PbCrF6 in I4/mmm, no. 139, fixed PbMoF6 cell; DFT-PBEsol; bulk modulus 37 GPa